DFT results

crystal; space group; system; functional; remark; result
orthorhombic bismuth manganese trioxide; -; (001) facet, 10.8 Å film; r²SCAN+rVV10; -; electron affinity 4.5 eV
TiTa2Nb3C3; R3; Zr substituting for Ti, 1 in 4; DFT (r2SCAN); -; "lattice constant a 5.404 Å; lattice constant c 14.92 Å; mean distance from the doped site to its 3 nearest neighbours 2.276 Å; change in volume per atom 1.110 %"
Rb₂RuCl₄Br₂; #139; -; MACE-MPA-0 (machine-learned potential); without LO-TO splitting; top optical phonon 287 cm⁻¹
La2Fe2P2N; C2/m; (110) surface, 6.9 Å film; DFT-PBEsol; -; density of states within about 0.2 eV of the Fermi level 0.679 states/eV per atom
YbZn₂As₂; #164; (112̄0) facet, 8.3 Å film; hybrid DFT (HSE06); -; calculated smallest direct gap 1.212 eV
Pb₂Cd₆Se₅Te₃; #1; neutral vacant Se site (site 2 of 5), 32-atom cell; DFT (r2SCAN); -; "mean outward shift of the defect site's first shell of neighbours -0.175 Å; largest shift of a host atom 0.786 Å"
CaTlI₃; #11; freestanding sheet, 1 layer; HISS+SOC; -; electron affinity 2.7 eV
plutonium ditelluride; #129; neutral vacant Te site (8-fold site), 24-atom cell, Te-rich; PET-OMat-S (machine-learned potential); -; defect formation energy 0.4 eV